DFT results

r2SCAN-L predicts that the point defect N_B in YRh3B2 (P6/mmm) (1 in 12) has a density of states within about 0.4 eV of the Fermi level of 0.383 states/eV per atom.
GGA-PBEsol gives the point defect Zn_Pd in Co3PdNi3 (R3) (1 in 4) a density of states within about 0.4 eV of the Fermi level of 1.119 states/eV per atom, a spin polarisation near the Fermi level of -61.00 %, a net spin moment of the cell of 27.79 μB and a largest spin moment on one atom of 1.750 μB.
GGA-PBEsol gives the point defect Li_Zn in YSc2Pd4Zn (R-3m) (1 in 4) a density of states within about 0.4 eV of the Fermi level of 0.610 states/eV per atom.
HSE predicts that LaY5P2As4 (C2/m) has a density of states within about 0.4 eV of the Fermi level of 0.062 states/eV per atom.